Calculated properties

Q: What does r2SCAN+DMFT at 600 K with a fixed double counting give for Na4Ca4Mn8Sn3Sb5 (No. 25)?
A: The paramagnet's power factor at 600 K by DMFT is 0.8 μW/(cm K²).

Task: estimate the r2SCAN+DMFT at 600 K with a fixed double counting result for magnesium manganese gold antimonide (Mg2MnAu3Sb3) (No. 119) (remark: sensitive to the assumed scattering).
Answer: paramagnet's power factor at 600 K by DMFT 15.6 μW/(cm K²)

Q: What does PBEsol+DMFT at 600 K give for magnesium manganese titanium oxide (Mg2MnTi3O8) (No. 166) (double counting: following, bands: pbesol, kelvin: 600) (remark: with mostly assumed scattering)?
A: The paramagnet's power factor at 600 K by DMFT is 15.5 μW/(cm K²) and the paramagnet's electronic thermal conductivity at 600 K by DMFT is 2.5 W/(m K).

Task: estimate the r2SCAN+DMFT at 600 K with a fixed double counting result for FePd4 (I4/m) (remark: sensitive to the assumed scattering).
Answer: paramagnet's power factor at 600 K by DMFT 3.2 μW/(cm K²)